{"formula": "tetragonal TiCu2Al", "sg": "P4mm", "xc": "MS2", "density of states within about 0.2 eV of the Fermi energy [states/eV per atom]": 0.589, "mean Fermi velocity ⟨vF⟩ [10⁵ m/s]": 3.880}
{"formula": "tetragonal Rb2SeF4Br2", "sg": "I4/mmm", "xc": "r2SCAN", "formation energy per atom [eV atom⁻¹]": -1.97}